Formula, Symmetry, System, Functional, Remark, Binding energy of interstitial chlorine to the vacancy excluding ZPE (positive for attraction) [eV], "Cl–vacancy binding energy (relative to interstitial Cl, positive for attraction, with r2SCAN ZPE correction) [eV]"
PtAl2, Fm-3m, "one Cl atom captured by the Al monovacancy, Cl next to 4 Pt and 6 Al", r2SCAN+rVV10 on rescaled r2SCAN geometries, "not checked against measurements; the lowest interstitial has a host atom off its site, which may take a high barrier to reach; in the undisturbed crystal it would dissolve less, bind to vacancies much more strongly and perhaps move faster", 0.67, 0.67
IrO2, P4_2/mnm, "one Cl atom captured by the Ir monovacancy, Cl next to 4 O", PBEsol on rescaled r2SCAN geometries, not checked against measurements, 4.08, 4.10